DFT results

[DFT-r2SCAN] hollandite KIr4O8 (C2/m) (remark: the magnetic order is undecided): largest atomic moment = 0.31 μB, magnetisation = 0.00 T, size of the spin polarisation at Fermi level = 0.0 %, lead of parallel spins over the best other order = -3 meV per magnetic atom
[DFT-r2SCAN] FeRuF6 (R-3, No. 148): largest atomic moment = 3.90 μB, magnetisation = 0.00 T, lead of parallel spins over the best other order = -6 meV per magnetic atom
[DFT-r2SCAN] Ba4CoTi3O11 (P4/mmm): largest atomic moment = 2.45 μB, magnetisation = 0.00 T, lead of parallel spins over the best other order = -8 meV per magnetic atom
[r2SCAN+rVV10] Pb2MnTcO6 (P63mc): largest atomic moment = 2.27 μB, magnetisation = 0.00 T